PBEsol ΔSCF on r2SCAN+rVV10 geometries gives a Xe atom (no bond to the surface) of reacted XeF2 (split into Xe (with no bond to the surface) and 2 × F (on Si)) on Si$_{0.5}$Ge$_{0.5}$(100)-p(2×2) (clean, asymmetric-dimer model) (surface coverage 0.82 nm⁻²) (remark: not checked against measurements; one random arrangement of the alloy; other products may be lower) a Xe 3d5/2 chemical shift referenced to the xenon atom bonded to 2 F in the free XeF$_{2}$ molecule of -4.33 eV. PBEsol ΔSCF on r2SCAN+rVV10 geometries gives a Xe atom (no bond to the surface) of reacted XeF2 (split into Xe (with no bond to the surface), CH3F (with CH3 from the slab, with no bond to the surface) and F (on Si)) on CH$_{3}$/Si(111) (1 ML, atop) (surface coverage 0.87 nm⁻²) (remark: not checked against measurements; other products may be lower) a Xe 3d5/2 chemical shift referenced to the xenon atom bonded to 2 F in the free XeF$_{2}$ molecule of -4.20 eV.